a parallel bilayer of GaSe sliding from AbbA BccB to AbbA CaaC stacking, at +4% biaxial strain, sites lettered from the bottom, anions in capitals; optB86b-vdW (remark: not checked against measurements); lattice constant (fixed at the lone layer's with this strain) 3.924 Å; change in the electrostatic potential step (vacuum above minus below) 26.0 mV; switchable 2D polarization (half the magnitude of the change in the vertical dipole per area) 0.115 pC/m; 2D elastic constant C11 of one layer 54.8 N/m; 2D elastic constant C12 of one layer 8.3 N/m
monoclinic zirconium dioxide [P21/c], Mg_Zr-Y_Zr associate, q = 0, S = 1/2, approximately C1 symmetry; hybrid DFT (HSE06); net spin on all the Mg atoms 0.00 electrons; net spin on all the O atoms 1.01 electrons; net spin on all the Y atoms 0.00 electrons; net spin on all the Zr atoms -0.01 electrons
amorphous La2O3, reaction La-O + HCl → La-Cl + H-O of one molecule with one La-O bond, lowest found in a search over such bonds; r2SCAN+rVV10 (remark: this method missed its lab check on reaction energies; a learned potential made the glass; the search is unsure in glasses with a metal; the attacked bond doesn't fully break); reaction energy (from the free gas and the empty glass, negative if favourable) -2.91 eV
aqueous [Co(C8H4O4)(H2O)5], octahedral, quartet, ligand bound by 1 carboxyl O; ligand, in any protonation state: phthalate; ωB97M-V/SMD//B3LYP-D4 with no outer waters; HOMO energy -9.102 eV; LUMO energy (may be a diffuse state) 0.582 eV; continuum solvation energy -231.0 kJ/mol; dipole moment 17.79 D
Ti2AlC [P63/mmc], Cd migration by the interstitial mechanism; PBEsol on r2SCAN geometries (remark: not checked against measurements); migration barrier (within the (001) plane) 0.15 eV; solution energy at the highest saddle (against bulk Cd) 1.67 eV
non-crystalline InGaZnO4 formed by cooling at 270 kelvin per picosecond, O atom (neighbours Ga at 1.84 Å (which has 4 O), Zn at 2.02 Å (4 O), In at 2.03 Å (4 O); 3.01 Å from the defect) at an O vacancy (charge 0; the missing O was bonded to 1 In and 2 Zn; nearest metals Zn at 1.7 Å, Zn at 1.7 Å, In at 2.5 Å, Ga at 3.6 Å and Zn at 3.6 Å), convolved with a 1 eV broadening function, energies calibrated on the observed peak of ZnO; r2SCAN with half a core hole (remark: such values missed their lab check; a learned potential made the glass); onset of the O K-edge absorption (where the cross-section reaches 0.25 Mb) 530.74 eV; centroid of the O K-edge absorption (over 528 to 548 eV) 538.79 eV; peak energy of the O K-edge absorption (1st of 5 peaks) 531.4 eV; peak energy of the O K-edge absorption (2nd of 5 peaks) 535.0 eV; peak energy of the O K-edge absorption (3rd of 5 peaks) 539.2 eV; peak energy of the O K-edge absorption (4th of 5 peaks) 543.6 eV
HfZrO4 [Pc], Au on Hf's site, polar orthorhombic phase, Hf and Zr in alternate (001) planes, charge 0, spin 1/2, about C1 symmetry, nucleus: Hf with 7 O at 2.05 to 2.25 Å, 4.56 Å from the atom with the most spin; hybrid DFT (HSE06) (remark: hardly checked against measurements for such a metal; the isotropic part lacks core polarization); isotropic ¹⁷⁷Hf hyperfine coupling a -2.15 MHz; axial ¹⁷⁷Hf hyperfine coupling b (A∥ = a + 2b) 0.40 MHz
Ga segregated at the Σ9 (221)[1-10] symmetric tilt grain boundary in fcc Cu, area per solute atom of 0.77 nm²; RPBE (remark: the same calculation in r2SCAN missed its lab check); segregation energy from a substitutional site in bulk Cu (negative if bound) (most stable site) -0.08 eV
hydroxylated rutile SnO2(110), with 4.7 terminal OH and 4.7 bridging OH per nm², ordered monolayer of the silanetriol C6H8O3Si (O-H* + R-Si(OH)3 → O-Si(OH)2R* + H2O, R = phenyl), 2-molecule cell, 4.66 molecules/nm²; r2SCAN+rVV10 on rev-vdW-DF2 geometries (remark: not checked against measurements; sensitive to the slab's thickness; the silanes aren't cross-linked; includes a rearrangement of the surface); reaction energy per molecule (from the uncoated surface and the gas, negative if favourable) -0.55 eV
α-cristobalite SiO2(101) with 4.9 single silanols per nm², band of the Hf-O stretch of OH bonded to Hf (mixed with the bend of OH bonded to Hf; the lower in wavenumber of 2 such; one mode per cell) at the reacting site before the step O-Hf(C5H5)(OH)2* + H2O → O-Hf(OH)3* + CpH (earlier: HfCp(NMe2)3 binds at O-H and loses NMe2 as HNMe2, then H2O replaces the grafted group's NMe2 with OH, releasing HNMe2 (twice)), 1.6 nm² cell; r2SCAN+rVV10; mean length of the stretching bonds 1.978 Å; Cartesian force constant between the bond's two atoms (along the bond) 18.0 eV/Å²
a single W adatom on Os(0001); transition-state theory on PBEsol with r2SCAN+rVV10's prefactor (remark: the same calculation in r2SCAN+rVV10 missed its lab check on barriers); rate per path of hopping in the easiest direction (25 °C) 3.5 s⁻¹; rate per path of hopping in the easiest direction (100 °C) 850 s⁻¹; rate per path of hopping in the easiest direction (250 °C) 440000 s⁻¹; rate per path of hopping in the easiest direction (400 °C) 1.4e+07 s⁻¹
Cd–Se bond oxidation in Cd(OH)(H2O)2-SeH (CdSe cluster model) by aqueous Br2, stepwise oxidative pathway, 1 M etchant, 3 added explicit waters; LC-ωPBE-D3(BJ)/SMD//B3LYP-D4 (remark: this method missed its lab check; a structure keeps a stray imaginary mode; includes the metal's uptake of water; the metal may hold too few waters); Gibbs energy of the first intermediate relative to the separated reactants (with the bond whole and no new group other than water on the metal, 25 °C) -49.9 kJ/mol
SiCH3* + H* → CH4* + Si* on W(110); optB88-vdW//rev-vdW-DF2 (remark: not checked against measurements); reaction energy (each species adsorbed separately) 0.79 eV
Be-doped InAlP2 (P-4m2, 1.4×10²¹ cm⁻³, 12.5% of In sites substituted), non-SOC calculation, ordered alloy host at its undoped r2SCAN lattice constants, periodic neutral impurity array; LAK on r2SCAN geometries (remark: not checked against measurements); Fermi level below the valence band edge (undoped host with as many holes in rigid bands) 0.282 eV; density of states at the Fermi level (undoped host with as many holes in rigid bands) 9.7e+21 per eV per cm³
Co(CO)4 adsorbed on (100)-oriented, Co/Si-terminated CoSi after prior adsorption of 3.4 CO per nm², slab area 1.17 × 10⁻¹⁴ cm² per cell; optB88-vdW//rev-vdW-DF2 (remark: the same calculation in rev-vdW-DF2 missed its lab check on clean surfaces; it may split as it lands); adsorption energy (negative if bound) -2.63 eV
gaseous V(OiPr)3, name: triisopropoxovanadium; binary-encounter-Bethe (BEB) theory on G0W0 levels//ωB97X-D3(BJ) (remark: not checked against measurements); peak total electron-impact ionization cross section 36.1 Å²; electron energy at the peak of the ionization cross section 78 eV